Computed values

Compound	Space group	Case	Theory	Result
Ba2TeSe3	Pc	-	r²SCAN+rVV10	formation energy -1.56 eV per atom
yttrium bismuth telluride YBiTe3	#166	-	DFT-HSE06	computed band gap 1.40 eV
zirconium monoarsenide (ZrAs)	#194	-	DFT-r2SCAN	volume 20.9 Å³ per atom
cobalt manganese fluoride Co3MnF12	#2	-	DFT-HSE06	volume 13.0 Å³ per atom
CaHf(BO3)2	R-3c	-	DFT-PBE	volume 11.7 Å³ per atom
ThSi2-type barium digermanide	#141	compare: structure	PBEsol against the same structure	energy in PBEsol above the lower structure in its try's report 2 meV per atom
cerium palladium antimonide CePd6Sb	#194	-	DFT-r2SCAN	density 11.01 g/cm³; energy above competing phases 49 meV/atom; cohesive energy 4.47 eV/atom; states at Fermi level 0.75 per eV per atom
scandium technetium silicide ScTc2Si	#225	-	DFT-r2SCAN	formation energy -0.27 eV per atom
Sr2CuInO3S	#129	-	DFT-HSE06	volume 16.3 Å³ per atom
lithium bismuth fluoride Li3BiF6	#2	-	DFT-HSE06	computed least direct gap 6.75 eV
Th2USb2As3	#129	-	DFT-r2SCAN	formation energy -1.16 eV per atom
Zr5TiAl2	I4/mmm	-	DFT-r2SCAN	density 5.72 g/cm³; energy above competing phases 25 meV/atom; cohesive energy 5.32 eV/atom; states at Fermi level 0.70 per eV per atom